Simulation summary

| Crystal | Space group | Case | Method | Distance from Ga to its nearest atom (at the core, charge 0) [Å] | Löwdin charge of Ga (at the core, charge 0) [e] | Distance of its best site from the core's centre (charge 0) [Å] | Excess Voronoi volume of its best site in the clean core (charge 0) [%] |
|---|---|---|---|---|---|---|---|
| AlSb | F-43m | substitutional Ga on the Al site at the Sb-core 30° Shockley partial, Burgers vector 1/6⟨112⟩, line along ⟨110⟩, glide plane (111), core structure: glide set, with its core atoms paired along the line, one defect per 17.5 Å of line | r²SCAN | 2.62 | -0.18 | 3.7 | -0.3 |